Simulation summary

LiCa2NS (P4/mmm) / DFT (PBEsol) / ΔEf: -1.30 eV/atom